Computed values

AgAuAl (space group R3m) / GGA-PBE / volume per atom 17 Å³/atom
ordered InSe0.5S0.5 (space group #160), [1-100]–[0001] shear strain: +3.38% / SevenNet-l3i5+D3(BJ) (machine-learned potential) / energy difference ΔE with respect to the unstrained lattice 0.838 meV/atom / stress in shear 0.285 GPa